Simulation summary

Compound; Space group; System; Functional; Average volume per atom [Å³/atom]
PbCd2S3; P63mc; -; PET-OMat-S (machine-learned potential); 29
Sn3TiTe4S4; P2/m; -; r²SCAN+rVV10; 27
MgGe2S2Se; I4/mmm; -; PET-OMAD-S (machine-learned potential); 19
ZnPt2Fe; P4/mmm; -; HISS; 14
PbSnSTe; P21/m; -; LDA; 27
MgCdInBi; Pmmm; -0.8% uniaxial strain along [001]; vdW-DF-C09; 25
VMg3O4; P2/c; (100) plane strained biaxially by -2.4%; r²SCAN+rVV10; 9
scheelite-type barium tungsten oxide; I41/a; (001) plane strained biaxially by -2%; r2SCAN; 17